Within HSE06-D3//r2SCAN+rVV10, pyridine adsorbed on Si(100)-(2×1), with one F on each dimer atom (coverage 0.85 per nm², intact) (remark: not checked against measurements; at best metastable, as a reacted form is lower in r2SCAN+rVV10) is found to have an adsorption energy (negative if bound) of -0.60 eV.